First-principles data

HSE06 on r2SCAN geometries run on rhombohedral InGaZnO₄ (R3m) with Sr substituting for 25% of the Zn (3.1×10²¹ dopants per cm³), periodically doped crystal, Ga and Zn segregated by layer, neutral dopants, cell held at the pristine r2SCAN size and shape, no spin-orbit interaction (remark: this method missed its lab check; other states lie between the host-like edges) finished: theoretical change in the band gap on doping (between the host-like band edges) = 0.392 eV
LAK on r2SCAN geometries run on cubic SiC (3C, F-43m) doped with 4.5×10²⁰ cm⁻³ B (0.926% of the Si sites), periodic dopants in the neutral charge state, lattice vectors of the r2SCAN-relaxed undoped host, spin-orbit effects omitted (remark: the same calculation in HSE06 missed its lab check) finished: theoretical change in the band gap on doping (between the host-like band edges) = -0.034 eV
TASK on r2SCAN geometries run on Se-substituted InP (F-43m, P-site dopant fraction 6.25%, dopant concentration 1.2×10²¹ cm⁻³), neutral dopants in a periodic supercell, lattice constants fixed at the undoped r2SCAN+rVV10 values, without SOC (remark: the same calculation in HSE06 missed its lab check) finished: theoretical change in the band gap on doping (between the host-like band edges) = -0.056 eV
TASK on r2SCAN geometries run on ZnO (P63mc) with In on 2.08% of the Zn sites (8.8×10²⁰ cm⁻³), periodic array of neutral dopants, at the undoped r2SCAN lattice, no spin-orbit coupling (remark: the same calculation in HSE06 missed its lab check) finished: theoretical change in the band gap on doping (between the host-like band edges) = -0.144 eV
TASK on r2SCAN geometries run on SnO₂:Ti (P42/mnm, 3.12% of Sn sites, [Ti] = 8.6×10²⁰ cm⁻³), periodic dopants in the neutral charge state, lattice vectors of the r2SCAN-relaxed undoped host, spin-orbit effects omitted (remark: the same calculation in HSE06 missed its lab check) finished: theoretical change in the band gap on doping (between the host-like band edges) = 0.079 eV
LAK on r2SCAN geometries run on heavily Ge-doped In₂O₃ (Ia-3) with 3.12% substitution on the In sublattice (9.5×10²⁰ cm⁻³), neutral impurity under periodic boundary conditions, site surrounded by 6 O, site-symmetry group -3, cell held at the undoped r2SCAN lattice, without spin-orbit coupling (remark: the same calculation in HSE06 missed its lab check; another form is close in energy, and other methods may prefer it) finished: theoretical change in the band gap on doping (between the host-like band edges) = -0.096 eV
LAK on r2SCAN geometries run on In2O3 (Ia-3) with Lu on 6.25% of the In sites (1.9×10²¹ cm⁻³), periodic array of neutral dopants, site beside 6 O, at the undoped r2SCAN lattice, site symmetry 2, no spin-orbit coupling (remark: the same calculation in HSE06 missed its lab check; another form is close in energy, and other methods may prefer it) finished: theoretical change in the band gap on doping (between the host-like band edges) = 0.188 eV
DFT-r2SCAN run on Si (Fd-3m) with Bi on 1.85% of the Si sites (9.2×10²⁰ cm⁻³), periodic array of neutral dopants, at the undoped r2SCAN lattice, no spin-orbit coupling (remark: the same calculation in HSE06 missed its lab check) finished: theoretical change in the band gap on doping (between the host-like band edges) = -0.060 eV